Calculated properties

Compound	Method	Remark	Result
amorphous As43Te32Se25	r²SCAN with HSE06's shift	a learned potential made the glass; this method failed a lab check: Tauc gap, between like materials	computed Tauc gap 0.881 eV
amorphous Al80B13Ca7 oxide	r²SCAN with HSE06's shift	a learned potential made the glass	computed Tauc gap 5.850 eV; refractive index at 633 nm 1.657
a-Zr-W-O (cation ratio Zr:W = 71:29)	r²SCAN with HSE06's shift	a learned potential made the glass	computed Tauc gap 4.242 eV; refractive index at 633 nm 2.110
amorphous Hf62Ti27Zr11 oxide	r²SCAN with HSE06's shift	a learned potential made the glass	computed Tauc gap 4.342 eV; refractive index at 633 nm 2.175
a-Si-Al-B-O (cation ratio Si:Al:B = 57:32:11)	r²SCAN with HSE06's shift	a learned potential made the glass	computed Tauc gap 6.749 eV; refractive index at 633 nm 1.501
amorphous Zr/Y-doped HfO₂ (18 cation % Zr and 6 cation % Y)	r²SCAN with HSE06's shift	a learned potential made the glass	computed Tauc gap 5.274 eV; refractive index at 633 nm 2.122
a-Si₂₇.₂Al₁₂.₂O₃₆.₄N₂₄.₂	r²SCAN with HSE06's shift	a learned potential made the glass	computed Tauc gap 5.512 eV; refractive index at 633 nm 1.762
a-Si-Al-Mg-O (cation ratio Si:Al:Mg = 59:26:15)	r²SCAN with HSE06's shift	a learned potential made the glass	computed Tauc gap 6.224 eV; refractive index at 633 nm 1.545
amorphous Al-doped ZrO₂ (24 cation % Al)	r²SCAN with HSE06's shift	a learned potential made the glass	computed Tauc gap 5.134 eV; refractive index at 633 nm 2.103
amorphous Sr-doped HfO₂ (21 cation % Sr)	r²SCAN with HSE06's shift	a learned potential made the glass	computed Tauc gap 5.476 eV; refractive index at 633 nm 2.013
amorphous Hf85Mg10Al5 oxide	r²SCAN with HSE06's shift	a learned potential made the glass	computed Tauc gap 5.520 eV; refractive index at 633 nm 2.060
amorphous germanium-tellurium-selenium (44 at.% Ge, 32 at.% Te and 24 at.% Se)	r²SCAN with HSE06's shift	a learned potential made the glass; this method failed a lab check: Tauc gap, between like materials	computed Tauc gap 0.607 eV